First-principles data

crystal; case; functional; remark; result
graphite(0001) surface; one impact of a neutral 42 eV Ar atom, incident along the normal, aimed at a point 0.1 Å from the middle of the widest gap between the top atoms, on a line that passes 1.32 Å from C at the top and 1.36 Å from C at the top, slab at 0 K, depths below the host's highest atom, negative above it; r2SCAN molecular dynamics; "the total energy wasn't well conserved; one trajectory, not a mean"; "projectile's kinetic energy 57.5 fs into the simulation 1.95 eV; projectile's kinetic energy 73.4 fs into the simulation 3.93 eV; projectile's kinetic energy 88.4 fs into the simulation 5.09 eV; projectile's kinetic energy 101.1 fs into the simulation 5.34 eV"
clean (100)-oriented tungsten surface; one impact of a neutral 8 eV He atom, incident along the normal, on a line that passes 0.77 Å from W at the top and 1.23 Å from W 1.5 Å below the top, slab at 0 K, depths below the host's highest atom, negative above it; r2SCAN molecular dynamics; one trajectory, not a mean; "projectile's kinetic energy 20.1 fs into the simulation 5.88 eV; projectile's kinetic energy 23.9 fs into the simulation 6.46 eV; projectile's kinetic energy 31.1 fs into the simulation 7.30 eV; projectile's kinetic energy 37.9 fs into the simulation 7.53 eV; projectile's kinetic energy 41.3 fs into the simulation 7.55 eV; projectile's kinetic energy 48.1 fs into the simulation 7.62 eV"
clean Si(100) surface with the p(2×2) buckled-dimer reconstruction; one impact of a neutral 12 eV He atom, incident along the normal, on a line that passes 1.79 Å from Si at the top and 0.84 Å from Si 1.4 Å below the top, slab at 0 K, depths below the host's highest atom, negative above it; r2SCAN molecular dynamics; one trajectory, not a mean; "projectile's kinetic energy 0.5 fs into the simulation 11.93 eV; projectile's kinetic energy 3.3 fs into the simulation 11.73 eV; projectile's kinetic energy 6 fs into the simulation 11.17 eV; projectile's kinetic energy 8.9 fs into the simulation 10.05 eV; projectile's kinetic energy 11.9 fs into the simulation 8.71 eV; projectile's kinetic energy 15.2 fs into the simulation 7.27 eV"
clean (111)-oriented platinum surface; one impact of a neutral 6.8 eV Xe atom, incident at 45° from the normal, on a line that passes 1.34 Å from Pt at the top and 1.03 Å from Pt at the top, slab at 0 K, depths below the host's highest atom, negative above it; r2SCAN molecular dynamics; one trajectory, not a mean; "projectile's kinetic energy 1.3 fs into the simulation 6.86 eV; projectile's kinetic energy 24 fs into the simulation 6.90 eV; projectile's kinetic energy 44.4 fs into the simulation 6.93 eV; projectile's kinetic energy 64.8 fs into the simulation 6.84 eV; projectile's kinetic energy 85.5 fs into the simulation 6.38 eV; projectile's kinetic energy 107.4 fs into the simulation 5.32 eV"